Calculated properties

r2SCAN+rVV10 run on Al(111) with 0.9×10¹⁴ cm⁻² H adsorbed on the terrace, etch step *Al + *H → AlH(g) (the Al is an adatom, and takes H from the terrace), 1.10 nm² surface cell (remark: not checked against measurements) finished: reaction energy to the separated products = 1.92 eV, ΔE to the adsorbed final state, prior to desorption = -0.33 eV, desorption energy of the product molecule = 2.25 eV